- C6H4Cl2CuN2 (P21/c): r2SCAN+rVV10 bulk modulus 15 GPa
- Sn3Al2Ba3 (Cmcm): r2SCAN bulk modulus 32 GPa